Simulation summary

WReS4 (P-3m1, no. 164)
functional: PBE+D3(BJ)
crystal density: 8.049 g/cc
average nearest-neighbor distance: 2.398 Å
unit-cell edge length a: 3.152 Å
lattice parameter c: 23.90 Å
mean distance between the rhenium site and the 6 closest atoms: 2.394 Å

rock salt InAs (Fm-3m, no. 225)
functional: GGA-PBE
crystal density: 6.627 g/cc
average nearest-neighbor distance: 2.875 Å
unit-cell edge length a: 5.751 Å
shortest interatomic distance involving In: 2.875 Å
expt.: InAs (zincblende, F-43m): density 5.67 g/cm³ (300 K)

HfGe3O8 (P-42m, no. 111)
functional: r²SCAN
crystal density: 7.185 g/cc
average nearest-neighbor distance: 1.820 Å
unit-cell edge length a: 4.679 Å
lattice parameter c: 5.535 Å
mean distance between the germanium site and the 4 closest atoms: 1.815 Å

BaSrIn4Bi4 (P-3m1)
functional: GGA-PBE
crystal density: 6.554 g/cc
average nearest-neighbor distance: 3.060 Å
unit-cell edge length a: 4.778 Å
lattice parameter c: 19.48 Å
mean distance between the bismuth site and the 3 closest atoms: 3.021 Å

Ag2Hg3Cl4Br (R3m, no. 160)
functional: GGA-PBE
crystal density: 4.918 g/cc
average nearest-neighbor distance: 2.686 Å
unit-cell edge length a: 4.229 Å
lattice parameter c: 67.97 Å
mean distance between the mercury site and the 4 closest atoms: 3.163 Å

WMoSe6 (P4/mmm, no. 123)
functional: GGA-PBE
crystal density: 5.168 g/cc
average nearest-neighbor distance: 2.468 Å
unit-cell edge length a: 6.998 Å
lattice parameter c: 4.945 Å
mean distance between the selenium site and the 2 closest atoms: 2.473 Å

Ti2Mo2S3Se5 (P3m1, no. 156)
functional: PBE+D3(BJ)
crystal density: 5.580 g/cc
average nearest-neighbor distance: 2.473 Å
unit-cell edge length a: 3.300 Å
lattice parameter c: 24.58 Å
mean distance between the titanium site and the 6 closest atoms: 2.501 Å

GaAl3N4 (P-43m, no. 215), (001) biaxial strain, ε = -1%
functional: GGA-PBEsol
crystal density: 4.049 g/cc
average nearest-neighbor distance: 1.896 Å
smallest first-neighbour distance of aluminum: 1.889 Å
longest Al bond length in the first coordination shell: 1.889 Å
lattice strain Δd/d_0 of the (001) planes: 1.073 %

ZrNiSi4 (P2/c, no. 13)
functional: GGA-PBEsol
crystal density: 5.048 g/cc
average nearest-neighbor distance: 2.422 Å
unit-cell edge length a: 4.891 Å
lattice parameter b: 8.442 Å
lattice parameter c: 4.780 Å
lattice angle β of the conventional cell: 119.0 deg

PtSi (P6_3mc, no. 186)
functional: GGA-PBEsol
crystal density: 9.796 g/cc
average nearest-neighbor distance: 2.321 Å
unit-cell edge length a: 3.553 Å
lattice parameter c: 6.921 Å
shortest interatomic distance involving Pt: 2.321 Å
expt.: PtSi (orthorhombic, Pnma): density 12.47 g/cm³

YF3 (Immm, no. 71)
functional: PBE+D3(BJ)
crystal density: 4.078 g/cc
average nearest-neighbor distance: 2.247 Å
unit-cell edge length a: 3.915 Å
lattice parameter b: 5.462 Å
lattice parameter c: 11.11 Å
mean distance between the fluorine site and the 2 closest atoms: 2.275 Å
expt.: YF3 (Pnma): density 5.069 g/cm³

rock salt SnTe
functional: GGA-PBE
crystal density: 6.259 g/cc
average nearest-neighbor distance: 3.197 Å
unit-cell edge length a: 6.394 Å
mean distance between the tin site and the 6 closest atoms: 3.197 Å
expt.: density 6.5 g/cm³ (cubic, 298 K), a = 6.31 Å (rocksalt)